When substitutional P on the Si site adjacent to substitutional P on the Si site in HfO4Si (#141) (charge +1, spin 1/2, about C1 symmetry, nucleus: P with 4 O at 1.54 Å, part of the defect, 3.47 Å from the atom with the most spin) is calculated with DD-PBE0 on HSE06 geometries (remark: this charge is never the stable one), the atomic spin population (Voronoi partitioning) is 0.002 electrons.